formula; symmetry; system; method; remark; result
ordered Mg0.25Zn0.75Se; #215; lithium substituting for zinc, ordered compound, μ_i set to the pure elements; DFT-HSE06; "a lower state may be missing; not checked against measurements"; "energy of defect formation with the Fermi level at the gap centre -0.17 eV; most stable charge state with the Fermi level at midgap -1 e; E_form at the VBM (q = -1) 1.15 eV"
ordered AlSb0.5As0.5; #115; tin substituting for antimony, ordered compound, μ_i set to the pure elements; rev-vdW-DF2 with HSE06 band edges; not checked against measurements; "energy of defect formation with the Fermi level at the gap centre 1.27 eV; most stable charge state with the Fermi level at midgap -1 e"
ordered Mg0.5Zn0.5Se; #115; ruthenium substituting for magnesium, ordered compound, μ_i set to the pure elements; r2SCAN+rVV10 with HSE06 band edges; not checked against measurements; "energy of defect formation with the Fermi level at the gap centre 4.55 eV; most stable charge state with the Fermi level at midgap 0.00 e"
rhombohedral Bi2Se3; R-3m; Au on Bi's site, in the growth that favours it most, with chemical potentials relative to the elements of -0.18 eV for Au and -1.09 eV for Bi; r2SCAN+rVV10 with HSE06 band edges; not checked against measurements; energy of defect formation with the Fermi level at the gap centre 0.90 eV
Ge4SeS3; P-1; Na on Ge's site, an ordered alloy, on the 2i site with 3 S neighbours at a mean 2.44 Å, with the pure elements as reservoirs; DFT-HSE06; not checked against measurements; "energy of defect formation with the Fermi level at the gap centre -1.79 eV; most stable charge state with the Fermi level at midgap -1 e; E_form at the VBM (q = -1) -0.98 eV"
ordered Ga0.125Al0.875N; #8; lead substituting for gallium, ordered compound, μ_i set to the pure elements; DFT-HSE06; not checked against measurements; "energy of defect formation with the Fermi level at the gap centre 4.64 eV; most stable charge state with the Fermi level at midgap 1 e; E_form at the VBM (q = +1) 2.03 eV; E_form at the VBM (q = 0) 5.51 eV; E_form at the VBM (q = -1) 9.16 eV"
MgAl2O4 spinel; -; tin substituting for aluminum, atoms exchanged with reservoirs of the pure elements; DFT-HSE06; not checked against measurements; "energy of defect formation with the Fermi level at the gap centre 5.06 eV; most stable charge state with the Fermi level at midgap 1 e; E_form at the VBM (q = +1) 1.47 eV; E_form at the VBM (q = -1) 12.57 eV; E_form at the VBM (q = -3) 26.86 eV"
B3 AlSb; -; gold substituting for aluminum, atoms exchanged with reservoirs of the pure elements; rev-vdW-DF2 with HSE06 band edges; not checked against measurements; "energy of defect formation with the Fermi level at the gap centre 1.46 eV; most stable charge state with the Fermi level at midgap -1 e"